First-principles data

HF-induced scission of the Ge–O linkage of GeH<sub>3</sub>-OH in the aqueous phase, 3 added explicit waters, c(etchant) = 1 mol/L, along the associative path by r2SCAN-D4/SMD//B3LYP-D4 (remark: this method missed its lab check) -> Gibbs energy of the reactant complex relative to the separated reactants (25 °C) 12.0 kJ/mol, Gibbs energy of the product complex relative to the separated reactants (25 °C) 13.6 kJ/mol
amorphous indium gallium zinc oxide with an atomic ratio of In:Ga:Zn = 3:1:1, In atom (with a share of the trapped electrons; neighbours O at 2.13, 2.13, 2.28 and 2.31 Å; nearest metal In at 2.91 Å; 1.91 Å from the defect) at an O vacancy with one H 3.4 Å away (charge -1; as H on metal; the missing O was bonded to 2 In, 1 Ga and 1 Zn; the metals nearest to the vacant site are In at 1.9 Å, In at 1.9 Å, In at 2.5 Å, Zn at 2.5 Å and Ga at 3.3 Å) by HSE06 on r2SCAN geometries (remark: such values missed their lab check, which had only other elements; a learned potential made the glass; metals trap two of the electrons, and in HSE06 such forms are almost never as stable as charge +1) -> quadrupole coupling C_Q of ¹¹⁵In -337 MHz, field-gradient asymmetry η 0.54
gaseous InCl(PH3), name: chloro(phosphine)indium by binary-encounter-Bethe (BEB) theory on G0W0 levels//ωB97X-D3(BJ) (remark: this method missed its lab check) -> peak total electron-impact ionization cross section 13.7 Å²
c-BN, Co<sub>B</sub> defect, charge 0, spin 1, about Cs symmetry, nucleus: B with 4 N at 1.55 to 1.58 Å, 2.58 Å from the atom with the most spin, mean of 2 alike by r2SCAN on HSE06 geometries (remark: in a test radical the isotropic part was over 25% off the all-electron value) -> isotropic ¹¹B hyperfine coupling a 0.52 MHz, axial ¹¹B hyperfine coupling b (A∥ = a + 2b) 1.23 MHz
fluorinated wurtzite ZnO(10-10), with 11.9 F per nm², Cl atom (in AlCl2; bonded to Al; Cl-Al 2.08 Å) of reacted AlCl3 (split into AlCl2 (on F and O) and Cl (on Zn)), coverage 0.75 per nm² by r2SCAN ΔSCF on r2SCAN+rVV10 geometries (remark: its lab check passed, but had no case like this; the surface is metastable, as it has a lower form; other products may be lower) -> core-level Cl 2p3/2 binding energy (from the vacuum level of the adsorbate-free surface, calibrated to one measured line) 205.13 eV
orthorhombic HfO<sub>2</sub> (Pca2<sub>1</sub>), C<sub>O</sub>-H<sub>i</sub>, charge 0, spin 1/2, on the O site with 3 Hf at a mean 2.10 Å, about C1 symmetry, nucleus: Hf with 6 O at 2.07 to 2.22 Å, 1 C at 2.14 Å and 1 H at 2.55 Å, 2.14 Å from the atom with the most spin by HSE06 (remark: this charge is never the stable one; the electron may be partly the host's own) -> net spin on the atom (in its Voronoi cell) 0.004 electrons, net s spin on the atom (in its PAW sphere) -0.001 electrons, net d spin on the atom (in its PAW sphere) -0.001 electrons
Si<sub>2</sub>N<sub>2</sub>O, O knock-on, 200-atom sinoite supercell with a > b > c at 0 K, struck atom 2-fold coordinated by Si, momentum along [-0.39 1 -0.21], at 48° to the direction of a bonded atom, initial line of flight passing 0.6 Å from the N atom 2.6 Å ahead by r2SCAN molecular dynamics (remark: not checked against measurements) -> energy stored in the relaxed damage (after a recoil of 22.6 eV) 9.32 eV, energy stored in the relaxed damage (after a recoil of 24.8 eV) 7.40 eV
polar orthorhombic (Pca21) ZrO2 with Y on 3.12% of the cation sites and Cl on 1.56% of the anion sites, stress-free, one quasi-random Zr31YO63Cl cell by LDA (remark: not checked against measurements) -> lattice constant a 5.236 Å, lattice constant b 5.041 Å, lattice constant c 5.048 Å
the gas-phase abstraction RhH(PF3)4 + Cl → Rh(PF3)4 + HCl by ωB97M-V//ωB97X-D3(BJ) -> Eckart tunneling factor at the highest transition state (100 °C) 1, Eckart tunneling factor at the highest transition state (200 °C) 1, Eckart tunneling factor at the highest transition state (300 °C) 1, Eckart tunneling factor at the highest transition state (400 °C) 1
clean Ru(0001), ordered monolayer of the phosphonic acid C10H6F17O3P (R-PO(OH)2 → RPO3H* + ½ H2, R = 1H,1H,2H,2H-perfluorodecyl), 2.27 molecules/nm², 1 per cell by optB88-vdW on rev-vdW-DF2 geometries (remark: this kind of calculation missed its lab check; such changes were mostly too negative; noisy by about 0.05 eV) -> change in work function on coating -0.71 eV
initially bare (100) surface of ZrN after replacing 1.2 N per nm² with 3 F each, 0.84 nm² surface cell by RPBE//r2SCAN+rVV10 -> work function 3.42 eV, change in work function from the unmodified surface 1.30 eV
amorphous Ga-Zn oxide (Ga:Zn = 1:2), O atom (bonded to 1 Ga and 3 Zn; 3.08 Å from the defect) at an O vacancy holding one H (charge +1; as H on metal; the missing O was bonded to 4 Zn; nearest metals Zn at 1.7 Å, Zn at 2.0 Å, Zn at 2.2 Å, Zn at 2.7 Å and Zn at 3.2 Å) by r2SCAN (remark: not checked against measurements; a learned potential made the glass; without the cell's charged background, about 0.2 eV higher per unit of positive charge; with the core hole its sign may differ) -> initial-state O 1s binding-energy shift (relative to its element's mean in the defect-free film) 0.22 eV, initial-state O 1s binding-energy shift (relative to the same atom without the defect) 0.06 eV